DFT results

We ran HSE on h-ScRuSi (r2SCAN-optimized geometry) and found that its average carrier speed at the Fermi level is 6.12 ×10⁵ m/s.

When fluorite-type niobium dihydride (r2SCAN-optimized geometry) is calculated with r²SCAN, the average carrier speed at the Fermi level is 6.08 ×10⁵ m/s.

We ran r²SCAN on As2 Ba1 Pt1 in Cmcm, orthorhombic (r2SCAN cell and atomic positions, with b > a > c) and found that its average carrier speed at the Fermi level is 6.99 ×10⁵ m/s.

We ran LAK on BiPtTe in P213 (r2SCAN structure) (remark: without dispersion, so weakly bound layers or chains may lie too far apart) and found that its average carrier speed at the Fermi level is 5.94 ×10⁵ m/s.

When Ag2 In1 Mg1 in Fm-3m, cubic (r2SCAN-optimized geometry) is calculated with HSE (remark: the lattice has imaginary phonons at 295 K in one or more functionals), the average carrier speed at the Fermi level is 15.8 ×10⁵ m/s.

We ran GGA-PBEsol on NiGe2 in Cmce (r2SCAN structure, axes c < b < a) and found that its average carrier speed at the Fermi level is 6.92 ×10⁵ m/s.

We ran GGA-PBEsol on Pd2 Y3 in R-3, rhombohedral (r2SCAN-optimized geometry) (remark: a lower, magnetic state may exist) and found that its average carrier speed at the Fermi level is 1.84 ×10⁵ m/s.

We ran GGA-PBEsol on Pt3Ga7 in Im-3m (r2SCAN structure) and found that its average carrier speed at the Fermi level is 8.43 ×10⁵ m/s.

We ran r²SCAN on Cu1 Sr1 in P6_3/mmc, hexagonal (r2SCAN-optimized geometry) (remark: without dispersion, so weakly bound layers or chains may lie too far apart) and found that its average carrier speed at the Fermi level is 6.32 ×10⁵ m/s.

When Cs7 O1 in P-6m2, hexagonal (r2SCAN-optimized geometry) is calculated with r2SCAN+SOC, the average carrier speed at the Fermi level is 3.76 ×10⁵ m/s.

We ran r²SCAN on L12 VRh3 (r2SCAN-optimized geometry) and found that its average carrier speed at the Fermi level is 6.06 ×10⁵ m/s.

When TaNiP in Pnma (r2SCAN structure, axes b < a < c) is calculated with r²SCAN, the average carrier speed at the Fermi level is 4.70 ×10⁵ m/s.

We ran r2SCAN+SOC on Pb5 Sc6 in Ibam, orthorhombic (r2SCAN cell and atomic positions, with b > a > c) and found that its average carrier speed at the Fermi level is 1.54 ×10⁵ m/s.

We ran GGA-PBEsol on La2RhSi3 in P6/mmm (r2SCAN structure) and found that its average carrier speed at the Fermi level is 4.31 ×10⁵ m/s.

When Ag8 Ca3 in Im-3m, cubic (r2SCAN-optimized geometry) is calculated with LAK, the average carrier speed at the Fermi level is 5.97 ×10⁵ m/s.

We ran r²SCAN on parkerite-type Rh3Bi2S2 (crystal structure from r²SCAN, lattice constants ordered c < b < a) and found that its average carrier speed at the Fermi level is 4.27 ×10⁵ m/s.

We ran HSE on dicalcium nitride in R-3m, rhombohedral (r2SCAN-optimized geometry) (remark: without dispersion, so weakly bound layers or chains may lie too far apart) and found that its average carrier speed at the Fermi level is 6.25 ×10⁵ m/s.

We ran GGA-PBEsol on Rh5 Zr3 in Cmcm, orthorhombic (r2SCAN-optimized geometry with lattice parameters b < c < a) and found that its average carrier speed at the Fermi level is 3.72 ×10⁵ m/s.

When La6 Pd13 Zn4 in Im-3m, cubic (r2SCAN-optimized geometry) is calculated with LAK, the average carrier speed at the Fermi level is 4.06 ×10⁵ m/s.

We ran r²SCAN on Pt5AgP in P4/mmm (r2SCAN structure) (remark: the lattice has imaginary phonons at 295 K in one or more functionals) and found that its average carrier speed at the Fermi level is 5.56 ×10⁵ m/s.

When Ca1 Pt5 in P6/mmm, hexagonal (r2SCAN-optimized geometry) is calculated with r2SCAN+SOC, the average carrier speed at the Fermi level is 5.51 ×10⁵ m/s.

We ran HSE on Al1 La1 Pt1 in Pnma, orthorhombic (relaxed using the r2SCAN functional, b the shortest axis and c the longest) and found that its average carrier speed at the Fermi level is 5.17 ×10⁵ m/s.

When L12 scandium trialuminide in Pm-3m, cubic (r2SCAN-optimized geometry) is calculated with r²SCAN, the average carrier speed at the Fermi level is 9.46 ×10⁵ m/s.

We ran GGA-PBEsol on Lu3 Pt4 in R-3, rhombohedral (r2SCAN-optimized geometry) and found that its average carrier speed at the Fermi level is 4.89 ×10⁵ m/s.